(1 1 2) Sn₂Nb₂O₇ surface (I4̄2d, #122) by DFT (r2SCAN) (remark: perhaps lowered by a distortion) → E_surf 0.40 J/m2
(0001) RbNaSc₂O₄ surface (P6₃/mmc, #194) by HSE06, as a correction to r2SCAN → HSE06 ionization potential of the most stable surface 1.71 eV, HSE06 electron affinity -3.60 eV